Simulation summary

At the r²SCAN+rVV10 level, a (110)-cut slab of InSb (~9 Å thick, outermost Sb replaced by P) shows an electron affinity (EA) of 4.3 eV. At the PBEsol level, the (010) face of Ge2Sc2SeTe4 (Cm) (5.8 Å thick film) shows an electron affinity (EA) of 3.8 eV. According to PBEsol, O6Pb2TiZr (P4mm) has a calculated Eg of 2.4 eV. According to revTPSS, InAl2AsSb2 (Cm) has a CBM effective mass of 0.08 mₑ. According to PBEsol, GaIn2N6Sc3 (Cm) has an atomic volume of 14 Å³/atom. At the SevenNet-0+D3(BJ) (machine-learned potential) level, AsH8Na2O10P (Pm) shows a modulus of rigidity (Hill average) of 15.91 GPa, an aggregate Young's modulus Y (VRH) of 41.58 GPa, a maximum phonon frequency at Γ (simulation cell) of 3385 cm⁻¹, a mixing energy relative to NaH4AsO5 and NaH4PO5 in the P21/m structure of 0.964 meV per atom, a Hill-averaged Poisson ratio of 0.307 and a polycrystalline longitudinal elastic wave velocity vl of 4.848 km s⁻¹. At the r2SCAN level, Bi substituting for Si (site 1 of 2) in BaSi4Sr (P-3m1) (site fraction 1/16) shows a ΔE_sub of 0.8 eV. According to PBEsol, the (11-20) face of Hg2La (P6/mmm) (5.0 Å thick film) (remark: doubtful) has a mean distance to the closest neighbouring atom of 3.137 Å and a shortest nearest-neighbor distance of 3.077 Å.